First-principles data

r2SCAN gives an O atom (bonded to 2 Ga and 1 Zn; 2.39 Å from the defect) at interstitial H (charge -1; as H on metal; nearest metals Ga at 1.8 Å, Zn at 1.8 Å, Zn at 2.0 Å, Ga at 2.7 Å and In at 3.5 Å) in a-InGaZnO₄ obtained at a quenching rate of 270 K ps⁻¹ (remark: such values missed their lab check; a learned potential made the glass; usually not the lowest form at this charge) a quadrupole coupling C_Q of ¹⁷O of 4.41 MHz and a field-gradient asymmetry η of 0.79.